Simulation summary

Compound  Space group  System  Theory  Result
Al2Sc6O  Fm-3m  -  PBEsol  min. optical phonon freq. at Γ (imag. as negative) 105.8 1/cm
VTiGe  I4/mmm  strained +2.25% in shear between [100] and [001]  PBEsol  calculated band gap 0.00 eV
Ti2FeGa  F-43m  on the lattice of Mn2FeGa  PBEsol+DMFT  largest screened d-shell local moment in the paramagnetic phase 0.394 μB; highest instantaneous on-site magnetic moment of the d electrons 1.710 μB; quasiparticle mass renormalisation 1.305
Co5IrMo2  Amm2  strained +1.5% in shear between [010] and [100]  PBEsol+DMFT  largest screened d-shell local moment in the paramagnetic phase 0.373 μB; highest instantaneous on-site magnetic moment of the d electrons 1.772 μB; quasiparticle mass renormalisation 1.559